Simulation summary

Hf₂SnSTe₄Se (space group P1) was studied in PBEsol, where its theoretical band gap equals 0.00 eV.

Within PBE0-1/3, CdZn₂SSe₂ (space group Imm2) is found to have a theoretical band gap of 3.46 eV.

Within LDA (VWN), CoAuIn₃ (space group P3m1) is found to have a theoretical band gap of 0.00 eV.

Hf₂RhAu₃ (space group P4mm) (uniaxial [110] strain of -0.5%) was studied in PBEsol, where its theoretical band gap equals 0.00 eV.

BiScO₃ (space group R3c) was studied in PBEsol, where its theoretical band gap equals 3.08 eV.

Within HSEsol, InGa₄Sb₅ (space group Imm2) is found to have a theoretical band gap of 0.71 eV.

Within PBEsol, Sr₃Ca₃Ga₄As₈ (space group C2) is found to have a theoretical band gap of 0.58 eV.

Within HSEsol, NaAgCdPbO₄ (space group I4̄) (remark: doubtful) is found to have a theoretical band gap of 0.94 eV.